GGA-PBE gives a (001) film of TaAl12 (about 8 Å thick, with Ag for the outermost Al) a WF of 4.44 eV.